Computed values

orthorhombic CuSc2Se (space group Cmcm) / r2SCAN / average Bader volume per Sc atom 11.9 Å3 / average Bader volume per Cu atom 24.4 Å3 / average Bader volume per Se atom 28.1 Å3
triclinic Cd2P2O7 (space group P-1) / r2SCAN / electron DOS mass mde 0.44 m_0 / 300 K effective density of conduction-band states NC 7.2e+18 cm⁻³ / energy difference between the first and second conduction bands 2.17 eV / hole effective mass mh* 3.1 m_0 / hole density-of-states effective mass 4.0 m_0 / effective density of states for holes at T = 300 K 2e+20 cm⁻³
monoclinic AlFrPo2 (space group C2/c) / r2SCAN+rVV10 / EFG tensor eigenvalue Vzz for Fr 8.44 ×10²¹ V/m² / EFG asymmetry (Fr) 0.78 / EFG tensor eigenvalue Vzz for Al 0.36 ×10²¹ V/m² / EFG asymmetry (Al) 0.59 / Al NQCC (absolute value) 1.28 MHz / highest Al NQR frequency 0.361 MHz
triclinic Ag2Mn3P4O14 (space group P-1) / r2SCAN+U / maximum local spin magnetic moment μ_spin within a sphere 4.28 Bohr magnetons